[r2SCAN on PBEsol geometries] tantalum metal in Im-3m, Ni randomly substituted for Ta, 3.0 per 100 lattice sites: g(E_F), electronic density of states per atom at the Fermi level = 1.1 states/(eV atom)
[CCSD(T)//ωB97X-D3(BJ)] gas-phase ion-pair formation e⁻ + Sn(NHMe)(NEtMe) → Sn(NHMe)⁻ + NEtMe⁺ (rearranged) + e⁻ (remark: not checked against measurements): E_th (thermochemical, 0 K) = 7.35 eV